crystal & case & functional & remark & shortest distance from La to F [Å] & mean change in the bond vectors far from the dopants [Å] \\
\hline
unsupported 6-cation-layer (100) slab cleaved from ferroelectric o-Hf$_{0.5}$Zr$_{0.5}$O$_2$ (Pca21) & polar axis c, Hf and Zr in alternate planes, 1×2 cell, bare, doped with 1 La for Hf and 1 F for O per 51 Å² cell, dopants in the middle layers & r²SCAN+rVV10 & not checked against measurements & 2.31 & 0.04 \\